crystal & case & functional & remark & core-level C 1s binding-energy shift (relative to C bonded to 3 H and C in gaseous Hacac, a mean over 2 such atoms) [eV] \\
\hline
α-cristobalite SiO$_{2}$(101) slab with 4.9 Si-bound CH$_{3}$ per nm² of surface & C atom (in C5H8O2; bonded to 3 H and C; one of 2 alike) of reacted acetylacetone (enol) (turned into C6H11O2 (with CH3 from the slab, on Si)), adsorption density 0.61 nm⁻² & HSE06 ΔSCF on r2SCAN+rVV10 geometries & not checked against measurements; other products may be lower & -1.59 \\